First-principles data

We ran r2SCAN+rVV10 on Nd2CBr2 (P-3m1, trigonal) (remark: 4f levels left out) and found that its calculated least direct gap is 0.77 eV. When Li6BeO4 (Fd-3m, cubic) is calculated with HSE, the calculated least direct gap is 6.86 eV. We ran HSE on MgAu2O4 (C2/c) and found that its calculated least direct gap is 2.83 eV. When SrTlAs (Pnma, orthorhombic) is calculated with HSE, the calculated least direct gap is 0.80 eV.